Calculated properties

* monoclinic ordered AgCdIn0.5Ga0.5 in Pm, biaxially strained by +2.4% in the (001) plane: PET-OMAD-S (machine-learned potential) strain energy 4.785 meV/atom, mean in-plane normal stress in the tension-positive convention 1.578 GPa
* Sc2Rh4SnGe in P4/nmm: HISS cell volume per atom 15.3 Å3/atom
* trigonal Nb3CrAl2C2 in P3m1: PET-OMat-S (machine-learned potential) elastic modulus C44 126.0 GPa, Poisson's ratio (Voigt–Reuss–Hill average) 0.232, isotropic aggregate VP 7.013 km/s, polycrystalline transverse sound velocity 4.145 km/s, Debye temperature derived from elastic moduli 567.6 K
* rhombohedral Sn3Cd4S3Se4 in R3m: DFT-r2SCAN computed bandgap 0.00 eV
* HgSe in P3221, +0.8% uniaxial strain along [1-100]: DD-r2SCANH computed smallest valence-to-conduction band gap at the same k-point 2.176 eV; vs observed: unstrained HgSe (F-43m): band gap 0.0 eV (zero-gap material)
* orthorhombic SnCl3Br in Pmn2_1: DFT-r2SCAN directional harmonic mean hole mass ⟨1/mh*⟩⁻¹ 2.615 m₀
* monoclinic Sc2In2Al3N7 in Cm, uniaxial strain ε = -2.4% along [010]: DD-RSH-CAM computed bandgap 3.42 eV
* ScAuSe2 in R-3m: SCAN+rVV10 (remark: doubtful: it includes the strain energy of another functional's geometry) formation energy -0.91 eV atom⁻¹
* monoclinic ordered Mg1.5Zn0.25Cd0.25CoSi in Cm, using the Mg6Ir4ZnCdSi4 cell parameters: SG4 electronic density of states near the Fermi level (within about 0.4 eV) 0.497 states/eV per atom
* tetragonal BaCaPt in P4/nmm: DFT-PBEsol (remark: doubtful) electronic density of states near the Fermi level (within about 0.2 eV) 0.536 states/eV per atom
* monoclinic Pb3SnS4 in C2/c, uniaxial strain ε = -0.5% along [001]: DFT-HSE06 computed bandgap 0.48 eV
* gamma-manganese sulfide in P6_3mc, ↑↓↑↓ spin order: BLYP computed bandgap 0.94 eV